DFT (r2SCAN) gives rock-salt ZrC (Fm-3m) (+2.25% biaxial strain in the (001) plane) a ρλ along the c-axis of 34.10 10⁻¹⁶ Ω m², a strain energy per atom of 20.21 meV/atom and an average in-plane normal stress (+ tensile, − compressive) of 10.46 GPa.
DFT-PBEsol gives TiZrVC2 (R3m) (on the lattice of TiTaVC2) a ρλ along the c-axis of 17.23 10⁻¹⁶ Ω m².
optB86b-vdW predicts that B2 AlCo (+2% [001] uniaxial strain) has a ρλ along the c-axis of 12.57 10⁻¹⁶ Ω m², a strain energy per atom of 3.069 meV/atom and a uniaxial stress (tension positive) of 3.760 GPa.
DFT-PBEsol predicts that Si₃W₂ (I4/mmm) (constrained to the W₂Al₃ lattice) has a ρλ along the c-axis of 9.911 10⁻¹⁶ Ω m².
DFT (r2SCAN) gives N₂TiW (P-6m2) a ρλ along the c-axis of 83.23 10⁻¹⁶ Ω m².
DFT (r2SCAN) gives HfTaVC2 (R3m) a ρλ along the c-axis of 22.47 10⁻¹⁶ Ω m².
DFT-PBEsol gives cubic antiperovskite CMgNi₃ (ε_biax = -2.4% in the (001) plane) a ρλ along the c-axis of 10.34 10⁻¹⁶ Ω m², a strain energy per atom of 16.05 meV/atom and an average in-plane normal stress (+ tensile, − compressive) of -10.61 GPa.
DFT (r2SCAN) gives AsNbSi (P4/nmm) (under 6 GPa) a ρλ along the c-axis of 56.04 10⁻¹⁶ Ω m².
rev-vdW-DF2 gives PTa (P-6m2) a ρλ along the c-axis of 40.64 10⁻¹⁶ Ω m².
DFT (r2SCAN) predicts that B₂Ti (P6/mmm) (constrained to the ZrB₂ lattice) has a ρλ along the c-axis of 26.16 10⁻¹⁶ Ω m².
DFT-PBEsol gives B2 RuZr (ε_biax = -1.5% in the (001) plane) a ρλ along the c-axis of 16.35 10⁻¹⁶ Ω m², a strain energy per atom of 8.512 meV/atom and an average in-plane normal stress (+ tensile, − compressive) of -5.667 GPa.
DFT-PBEsol predicts that hexagonal B₂Re (P6₃/mmc) (+1% [0001] uniaxial strain) has a ρλ along the c-axis of 6.141 10⁻¹⁶ Ω m², a strain energy per atom of 2.846 meV/atom and a uniaxial stress (tension positive) of 10.03 GPa.